First-principles data

Q: What does r²SCAN with HSE06 band edges give for a Nb$_{3}$Pb contact on InGaP$_{2}$ (001) (remark: this method failed its lab check)?
A: The barrier height Φ$_{Bn}$ is 0.88 eV and the barrier height Φ$_{Bp}$ is 0.86 eV.

Q: What does r²SCAN with HSE06 band edges give for an Y$_{3}$Si$_{5}$ contact on Si (001), with interfacial Ir (remark: this method failed its lab check)?
A: The barrier height Φ$_{Bn}$ is 0.34 eV and the barrier height Φ$_{Bp}$ is 0.78 eV.

Task: estimate the r²SCAN with hybrid band edges result for a GaN channel with an amorphous Al$_{0.7}$B$_{0.3}$O$_{1.5}$ dielectric (remark: a learned potential made the glass; this method failed a lab check: barrier for electrons).
Answer: electron barrier height 3.351 eV

Task: estimate the r²SCAN with HSE06 band edges result for a VB contact on 6H-SiC (0001) (remark: this method failed its lab check).
Answer: barrier height Φ$_{Bn}$ 1.08 eV and barrier height Φ$_{Bp}$ 1.83 eV